Calculated properties

At the PET-OMat-S (machine-learned potential) level, tetragonal In5 Sc1 Ti4 [P4/mmm, #123] shows a shear modulus (VRH average) of 47.21 GPa, a Hill-averaged Young's modulus of 119.5 GPa, an elastic constant C11 of 134.2 GPa, an elastic constant C12 of 54.66 GPa, an elastic constant C13 of 65.20 GPa and an elastic constant C33 of 125.7 GPa.
According to HSEsol, cubic ordered NbW0.5Mo0.5 [Fm-3m, #225] has a V/N of 16 Å3/atom.
According to DFT-r2SCAN, rhombohedral Fe1 Nb2 V3 [R-3m, #166] has a unit cell dimension a of 5.027 Å, a lattice constant c of 11.90 Å, a theoretical density of 7.541 g/cm3, an average nearest-neighbor distance of 2.593 Å, a shortest center-to-vertex distance in the V coordination polyhedron of 2.458 Å and a longest V–X distance (X = first-shell neighbor) of 2.514 Å.
At the mTASK level, an atomically thin sheet of Br3 Ga2 P3 Si2 (remark: doubtful) shows a conduction band minimum below the vacuum level of 3.1 eV.
According to HSE12, MgSc2Fe [P4/mmm] (+2% biaxial strain in the (001) plane) has an average of the two in-plane principal stresses (tension taken as positive) of 3.204 GPa.
According to DFT-HSE06, rhombohedral Au1 Pt2 Sn4 [R-3m, #166] (remark: doubtful: it includes the strain energy of another functional's geometry) has a formation energy of -0.5 eV per atom.
At the SevenNet-l3i5 (machine-learned potential) level, cubic Ba2 Ga1 O6 Ta1 [Fm-3m, #225] (remark: without LO-TO splitting) shows an ω_max(Γ) of 737 cm-1.
At the DFT-PBEsol level, AlSr2NbO6 [P4/mmm] (P4/mmm order with 33% unlike pairs) shows a calculated VBM–CBM gap of 0.5 eV.
At the PET-OMat-S (machine-learned potential) level, SrCo2O3 [Cmmm] shows a V/N of 14 Å3/atom.
At the HISS level, tetragonal Ge1 Ni1 Sn2 Sr1 [I4mm, #107] shows a V/N of 22 Å3/atom.
At the PBEsol+D3(BJ) level, monoclinic C12H6S6 [C2/c, #15] (with the lattice vectors of C12H6Se6) shows a calculated lowest direct bandgap of 0.983 eV.
At the vdW-DF3-opt2 level, laitakarite (Bi4Se3) [R-3m] (+1.2% uniaxial strain along [11-20]) shows an energy relative to the unstrained structure of 0.472 meV/atom and a σ_uniaxial (tensile > 0) of 0.542 GPa.
According to PET-OMat-S (machine-learned potential), trigonal C1 Mo3 N5 Ti3 [P3m1, #156] (remark: without LO-TO splitting) has an ω_max(Γ) of 672 cm-1.
At the DFT-r2SCAN level, monoclinic Al1 Fe1 Na2 O4 [P2/m, #10] shows a formation energy of -2.3 eV per atom.
According to DFT-HSE06, cubic C1 Mg1 Zn1 [F-43m, #216] has a calculated VBM–CBM gap of 1.5 eV.
At the DFT-r2SCAN level, monoclinic ordered Ge2.5Si1.5C3 [Cm, #8] (biaxial ε∥ = +1%, (001) plane) shows an electronic DOS in a window of about ±0.4 eV centered on the Fermi energy of 0.081 states/eV per atom, an energy relative to the unstrained structure of 2.227 meV/atom and an average of the two in-plane principal stresses (tension taken as positive) of 2.946 GPa.
At the DFT-HSE06 level, tetragonal ordered Cd0.8Zn0.2Se [I-4, #82] shows a formation energy of -0.8 eV per atom.
At the HSE06+D3(BJ) level, monoclinic C10H10F6IN2P [C2/m, #12] (biaxial ε∥ = -1.5%, (100) plane) shows a calculated lowest direct bandgap of 4.694 eV.
At the r²SCAN+SOC level, MgAgZn2Te4 [Ama2] (remark: doubtful: it includes the strain energy of another functional's geometry) shows a formation energy of -0.5 eV per atom.
According to EAM (force field), rhombohedral Ag1 Cu7 [R-3m, #166] has a shear modulus (VRH average) of 27.45 GPa, a Hill-averaged Young's modulus of 76.51 GPa, an elastic constant C11 of 156.1 GPa, an elastic constant C12 of 93.97 GPa, an elastic constant C13 of 89.20 GPa and an elastic constant C33 of 236.1 GPa.
According to DD-RSH-CAM, monoclinic Cl5 Ge2 H1 [P21/c, #14] has a calculated VBM–CBM gap of 7.4 eV.
At the DFT-PBEsol level, tetragonal Fe11 Mn1 Ni2 Pd2 Pt4 [I4mm, #107] shows a net magnetic moment μ of 1.7 μB/atom.
At the DFT-HSE06 level, tetragonal Co2 Sc3 Zn1 [P4/mmm, #123] (ferromagnetic) shows a calculated VBM–CBM gap of 0.0 eV.
At the DFT-PBEsol level, tetragonal Hf1 N2 Nb3 [P4mm, #99] (with the lattice vectors of HfW3N2) shows an elastic constant C33 of 501.2 GPa, an elastic constant C44 of 95.84 GPa, a Poisson's ratio (Voigt–Reuss–Hill average) of 0.316, a vL (polycrystal) of 6.686 km/s, a polycrystalline transverse sound velocity of 3.465 km/s and an elastic-constant Debye temperature TD of 499.0 K.